DFT results

Formula, Symmetry, Case, Functional, Result
Cu3ZnGa2Si5AsP12, P1, -, DD-r2SCANH with spin-orbit coupling, difference between the lowest direct and fundamental band gaps (E_dir − E_g) in DD-r2SCANH 0.04 eV
SrBi2O6, P-31m, -, "the study of doping limits (r2SCAN, against HSE06's band edges)", p-type Fermi-level pinning energy above the valence-band maximum 1.95 eV; E_CBM − E_pin for n-type doping -1.12 eV
δ′-SrSiO3, P21/c, -, hybrid DFT (HSE06), calculated electronic band gap 6.51 eV
BiCdSbO6, P312, -, hybrid DFT (HSE06), calculated smallest direct gap 2.49 eV; calculated fundamental gap including spin–orbit effects 2.21 eV
(001) AsP surface, Pnma, -, r2SCAN+rVV10, surface energy per unit area 0.13 J/m2
Nb2FeNiSi2, Pmc21, -, DFT (r2SCAN), formation energy -0.65 eV per atom
RbAc4Sb3S2, R3m, -, "the study of doping limits (r2SCAN+rVV10, against HSE06's band edges)", p-type Fermi-level pinning energy above the valence-band maximum -0.03 eV; E_CBM − E_pin for n-type doping -0.78 eV
Cu16SnSi7O24, P1, -, B3LYP, calculated electronic band gap 2.48 eV
Sr3SiO, Pnma, La on Sr's site, "the study of a defect (r2SCAN+rVV10, against HSE06's band edges)", "defect formation energy for a midgap Fermi level, minimized over the allowed atomic chemical potentials 0.01 eV"
Zr3TiN5, Cm, -, DFT (r2SCAN), ρ_calc 5.76 g/cc; E_hull (compound itself excluded from the hull) 47 meV/atom; cohesive energy per atom 6.87 eV per atom; N(E_F) 0.25 per eV per atom
CsBa16O16, Cmmm, -, r2SCAN+rVV10, calculated electronic band gap 0.00 eV
Ni3ZnN, Pm-3m, -, DFT (r2SCAN), mean atomic volume 10.4 Å3/atom
Rb4SrCl6, R-3c, -, r2SCAN+rVV10, G-modulus 9 GPa; E 24 GPa
(001) ZrNbGaGe3 surface, C2, -, DFT (r2SCAN), surface energy per unit area 1.64 J/m2
RaBaWO5, Pnma, -, hybrid DFT (HSE06), calculated smallest direct gap 4.30 eV
Al8O7Cl8, P-1, -, r2SCAN+rVV10, compression modulus 51 GPa
Hf2Zr4Pb2SnC4, P-6m2, -, DFT (PBEsol), ρ_calc 9.75 g/cc; E_hull (compound itself excluded from the hull) 24 meV/atom; N(E_F) 0.24 per eV per atom
CdSi12O24, Pm, -, DFT (r2SCAN), mean atomic volume 16.0 Å3/atom
VO2F·H2O, P1, -, r2SCAN+rVV10, ρ_calc 3.08 g/cc; E_hull (compound itself excluded from the hull) 10 meV/atom; cohesive energy per atom 4.71 eV per atom
MgAl2GeN4, I-42m, -, DFT (r2SCAN), net magnetization 0.00 Bohr magnetons per atom
NaNbS6, Cc, -, hybrid DFT (HSE06), calculated smallest direct gap 2.58 eV; calculated fundamental gap including spin–orbit effects 2.47 eV
V3S4, C2/m, -, DFT (r2SCAN), formation energy -1.30 eV per atom
(110) Cu2PtI5 surface, I4/m, slab: large, DFT (r2SCAN), E_ads(H) from r2SCAN 0.09 eV; adsorption energy of CO calculated with the r²SCAN functional -0.62 eV; atomic hydrogen adsorption energy minus CO adsorption energy from the r²SCAN meta-GGA 0.71 eV
Sr7Cu16MnO24, P1, -, r2SCAN+U, ρ_calc 5.51 g/cc